Simulation summary

| compound | space group | case | theory | remark | result |
|---|---|---|---|---|---|
| beta-V2O5 | P21/m | +2.4% uniaxial strain along [100], other dimensions held | DFT-LDA | - | strain energy Es 3.606 meV/atom; longitudinal stress in uniaxial tension (+) or compression (−) 4.874 GPa |
| L12 CrPt3 | - | under biaxial strain of +0.75% in the (001) plane | PET-OMat-S (machine-learned potential) | - | strain energy Es 1.374 meV/atom; mean in-plane stress σ∥ (positive = tensile) 1.917 GPa |
| Zn2GaPN4 | I-4 | +3% biaxial strain in the (001) plane | r²SCAN+D4 | - | strain energy Es 14.22 meV/atom; mean in-plane stress σ∥ (positive = tensile) 7.000 GPa |
| Ni3InSn2 | P6/mmm | +3% biaxial strain in the (0001) plane, other dimensions held | PET-OMat-S (machine-learned potential) | - | strain energy Es 23.05 meV/atom; mean in-plane stress σ∥ (positive = tensile) 6.408 GPa |
| RuGa2 | Fddd | under biaxial strain of -1% in the (100) plane | PET-OMAD-S (machine-learned potential) | - | strain energy Es 3.146 meV/atom; mean in-plane stress σ∥ (positive = tensile) -3.685 GPa |
| SbNbO4 | Cmc21 | under biaxial strain of +0.8% in the (001) plane | SG4 | - | strain energy Es 1.023 meV/atom; mean in-plane stress σ∥ (positive = tensile) 1.715 GPa |
| cubic ZnSe | - | uniaxial [110] strain of +2.25% | Stillinger-Weber (force field) | - | strain energy Es 2.838 meV/atom; longitudinal stress in uniaxial tension (+) or compression (−) 1.813 GPa |
| LaFBr2 | P63/mmc | uniaxially strained by +1.5% along [11-20], zero transverse strain | rVV10 | - | strain energy Es 1.663 meV/atom; longitudinal stress in uniaxial tension (+) or compression (−) 1.292 GPa |
| L12 Pt3Al | - | under biaxial strain of -2.4% in the (001) plane | DFT (PBEsol) | doubtful | strain energy Es 21.07 meV/atom |
| Fr2NbOF5 | I4mm | uniaxial [100] strain of -4.5% | r2SCAN meta-GGA | - | strain energy Es 2.030 meV/atom; longitudinal stress in uniaxial tension (+) or compression (−) -0.659 GPa |
| Zn3S2Se | R3m | under biaxial strain of +3% in the (0001) plane | optPBE-vdW | - | strain energy Es 14.40 meV/atom; mean in-plane stress σ∥ (positive = tensile) 3.513 GPa |
| In3GaSeS3 | Pm | -2% biaxial strain in the (001) plane | r2SCAN meta-GGA | - | strain energy Es 3.597 meV/atom; mean in-plane stress σ∥ (positive = tensile) -1.215 GPa |
| Sc2InN3 | P-3m1 | uniaxial [0001] strain of -0.5% | rSCAN | - | strain energy Es 0.356 meV/atom; longitudinal stress in uniaxial tension (+) or compression (−) -1.869 GPa |
| CuZn2GaTe4 | I-42m | +1.6% biaxial strain in the (100) plane | Hartree-Fock | - | strain energy Es 3.048 meV/atom; mean in-plane stress σ∥ (positive = tensile) 0.961 GPa |
| beta-SiC | - | +2.25% shear deformation between [110] and [001] | r2SCAN meta-GGA | - | strain energy Es 4.262 meV/atom; shearing stress 5.874 GPa |
| LaAuSe2 | C2/m | -2% biaxial strain in the (001) plane | optB86b-vdW | - | strain energy Es 3.918 meV/atom; mean in-plane stress σ∥ (positive = tensile) -1.033 GPa |
| Ga2AlP2As | Cm | uniaxial [100] strain of -0.8% | PET-OMAD-S (machine-learned potential) | - | strain energy Es 0.477 meV/atom; longitudinal stress in uniaxial tension (+) or compression (−) -0.892 GPa |
| TeS2 | R-3m | -3% biaxial strain in the (0001) plane | rVV10 | - | strain energy Es 15.44 meV/atom; mean in-plane stress σ∥ (positive = tensile) -3.370 GPa |
| Mo2S2SeTe | Cm | under biaxial strain of +2% in the (100) plane | r²SCAN+D3(BJ) | - | strain energy Es 11.06 meV/atom; mean in-plane stress σ∥ (positive = tensile) 4.273 GPa |
| δ-GaSe | - | uniaxially strained by +2% along [1-100], zero transverse strain | PET-OMat-S+D3(BJ) (machine-learned potential) | - | strain energy Es 2.725 meV/atom; longitudinal stress in uniaxial tension (+) or compression (−) 1.743 GPa |
| AlB3N4 | Cm | uniaxial [100] strain of -0.8% | r²SCAN+rVV10 | - | strain energy Es 0.458 meV/atom; longitudinal stress in uniaxial tension (+) or compression (−) -1.738 GPa |
| ZnTe | F-43m | uniaxially strained by +2.4% along [001], zero transverse strain | bond-order (force field) | - | strain energy Es 3.650 meV/atom; longitudinal stress in uniaxial tension (+) or compression (−) 1.726 GPa |
| SnGeSi6 | P-42m | under biaxial strain of -2.4% in the (001) plane | r2SCAN meta-GGA | - | strain energy Es 13.23 meV/atom; mean in-plane stress σ∥ (positive = tensile) -4.100 GPa |
| La3FeBi | R3m | under biaxial strain of +2% in the (0001) plane | MACE-MPA-0 (machine-learned potential) | - | strain energy Es 6.890 meV/atom; mean in-plane stress σ∥ (positive = tensile) 1.804 GPa |
| ZnMoN2 | P63/mmc | under biaxial strain of +1% in the (0001) plane | DFT (PBEsol) | - | strain energy Es 3.358 meV/atom; mean in-plane stress σ∥ (positive = tensile) 6.324 GPa |
| Co2FeSi | Fm-3m | uniaxial [001] strain of -1.2% | MACE-MPA-0 (machine-learned potential) | - | strain energy Es 0.498 meV/atom; longitudinal stress in uniaxial tension (+) or compression (−) -1.254 GPa |
| InGa4Sb5 | R3m | +2.4% biaxial strain in the (0001) plane, other dimensions held | DFT (PBEsol) | - | strain energy Es 11.70 meV/atom; mean in-plane stress σ∥ (positive = tensile) 2.488 GPa |
| TiNbMoCu | F-43m | under biaxial strain of +1% in the (001) plane | PET-MAD-S 1.6 (machine-learned potential) | - | strain energy Es 1.599 meV/atom; mean in-plane stress σ∥ (positive = tensile) 1.612 GPa |
| MgZnSSe | R3m | under biaxial strain of -1.6% in the (10-10) plane | PET-OMat-S+D3(BJ) (machine-learned potential) | - | strain energy Es 3.400 meV/atom; mean in-plane stress σ∥ (positive = tensile) -1.511 GPa |
| In2Al2PAs3 | P3m1 | +2.4% biaxial strain in the (10-10) plane | r2SCAN meta-GGA | - | strain energy Es 12.07 meV/atom; mean in-plane stress σ∥ (positive = tensile) 3.152 GPa |
| InAlP2 | I-42d | under biaxial strain of +3% in the (001) plane, other dimensions fixed | LAK | - | strain energy Es 22.05 meV/atom; mean in-plane stress σ∥ (positive = tensile) 4.800 GPa |
| Al4P3As | R3m | -1.5% biaxial strain in the (0001) plane | GFN1-xTB (tight binding) | - | strain energy Es 4.681 meV/atom; mean in-plane stress σ∥ (positive = tensile) -2.390 GPa |